DFT-LDA gives cubic Laves phase SrPd2 (space group No. 227) a DOS near E_F (about ±0.2 eV) of 0.476 states/eV per atom.

DFT (r2SCAN) gives CuGaSe2 (space group No. 123) (uniaxially strained by +3% along [001]) a DOS near E_F (about ±0.2 eV) of 0.405 states/eV per atom and a Fermi-surface average of v_F of 7.245 10⁵ m/s.